ordered Mg0.2Hg0.8S0.2Te0.7Se0.1 [Pm, #6] by DFT-PBEsol -> volume per atom 31.7 Å³ per atom
CdHgZn8Se6Te4 [C2] by SevenNet-0 (machine-learned potential) -> volume per atom 27.2 Å³ per atom
InPt2Ca2 [C2/c, #15] by DFT-PBEsol -> volume per atom 22.1 Å³ per atom
KLaSSe [R3m] by DFT-r2SCAN -> volume per atom 30.8 Å³ per atom